Calculated properties

crystal  symmetry  case  method  remark  specific surface energy [J/m^2]
HfCuSiAs  P4/nmm, no. 129  (1 1 2) surface  DFT (r2SCAN)  -  1.4
La$_3$SnSi  Cmmm, no. 65  (1 0 0) surface  DFT (r2SCAN)  -  0.9
D019 Fe$_3$Ge  -  (21$\bar{3}$0) surface  DFT (r2SCAN)  -  1.7
ZnAl$_2$GeN$_4$  Pmn2$_1$, no. 31  (2 3 0) surface  DFT (r2SCAN)  -  2.1
MgMoN$_2$  P6$_3$/mmc, no. 194  (0001) surface  DFT (r2SCAN)  may be polar  3.8
Li$_3$FeSi$_2$O$_7$  P6$_3$, no. 173  (10$\bar{1}$1) surface  DFT (r2SCAN)  may be polar  1.4
Sc$_2$NbNi$_9$  P4/mmm, no. 123  (0 0 1) surface  DFT (r2SCAN)  -  2.2
C$_6$H$_5$OF  P2$_1$, no. 4  (1 1 $\bar{1}$) surface  r²SCAN+rVV10  -  0.1